According to TASK, orthorhombic MgNiO2 (Pmmm) (uniaxial [001] strain of -1.5%) has a total magnetic moment per atom of 0.00 μB per atom.
According to M06-SX, antiperovskite Co3InN (at the lattice parameters of Co3PdN) has a calculated band gap of 0.00 eV.
According to vdW-DF3-opt1, tetragonal ordered In0.4Ga0.4Al0.2As (I-4m2) (-0.8% isotropic strain within the (001) plane) (remark: doubtful: the gap is so narrow that the bands may be crossed or inverted) has a calculated band gap of 0.09 eV.
According to DFT (r2SCAN), tetragonal Cd3Be2SeTe4 (I-4m2) has a reciprocal of the direction-averaged inverse hole effective mass of 0.282 m_0.
At the HSE03 level, orthorhombic ordered Mg0.5Cd0.5Se0.5S0.5 (Pmm2) (-1.5% isotropic strain within the (001) plane) shows an atomic volume of 20.1 Å³/atom.
According to MS0, monoclinic AlWN3 (P21/m) has a reciprocal of the direction-averaged inverse hole effective mass of 1.085 m_0.
According to hybrid DFT (HSE06), K2HOCl (P21/m) (-1% uniaxial strain along [001]) has a calculated Eg^dir of 5.533 eV.
At the DFT (LDA) level, orthorhombic RbKGaF5 (Pmmm) shows an atomic volume of 16.6 Å³/atom.
According to DFT (LDA), CdGaAsS (R3m) has a CBM effective mass of 0.05 m_0.
At the r²SCAN+SOC level, W4NbC5 (Amm2) shows an electronic density of states near the Fermi level (within about 0.2 eV) of 0.320 states/eV per atom.
According to optPBE-vdW, rhombohedral Sc2SeTe2 (R-3m) has a modulus of rigidity (Hill average) of 17.98 GPa, a Young's modulus (Voigt–Reuss–Hill average) of 44.15 GPa, a c11 of 77.43 GPa, a c12 of 18.06 GPa and a c13 of 9.50 GPa.
According to r²SCANh, MgHgGe2As4 (I-4) (+1.2% uniaxial strain along [001]) has a calculated band gap of 0.81 eV.
At the rigid-ion Morse (force field) level, ilmenite zinc metastannate (uniaxial ε_[0001] = +3.6%, ε⊥ = 0) shows a strain energy Es of 9.562 meV atom⁻¹ and a uniaxial normal stress (compression negative) of 7.118 GPa.
At the DFT (r2SCAN) level, hexagonal MgNi2In (P63/mmc) shows an atomic volume of 15.0 Å³/atom.
According to DFT-PBEsol, hexagonal FeTe (iron(II) telluride) (P63/mmc) (remark: without LO-TO splitting) has an ω_max(Γ) of 207 cm-1.
At the PET-OMAD-S+D3(BJ) (machine-learned potential) level, monoclinic C3BrN (P21/m) (remark: without LO-TO splitting) shows an ω_max(Γ) of 2283 cm-1.